Calculated properties

Task: estimate the transition-state theory on optB88-vdW//r²SCAN+rVV10 (no better than guessing on published processes) result for the initial uptake of bis(tert-butylimido)bis(dimethylamido)molybdenum after the inhibitor butanal (100 Pa; a layer with a one-molecule gap in each cell wherever it stays) on clean W(110) vs. a-Si3N4, σ(NH2) = 4.3 nm⁻², σ(NH) = 4.3 nm⁻² (precursor partial pressure 10 Pa) (remark: r2SCAN+rVV10 missed its lab check on sticking probabilities; first steps on ideal surfaces, not a film's selectivity; one patch of a glass that a learned potential made; the limits are for a further step that takes 1 s or no time; the slab has a lower form; this approach missed its lab check on selectivity; uptake on W(110) is rough).
Answer: lower bound on the uptake rate on W(110) relative to that on Si3N4 at 350 °C, as log10 -12.7 and upper estimate of log10 of the uptake rate on W(110) relative to Si3N4 at 350 °C -10.6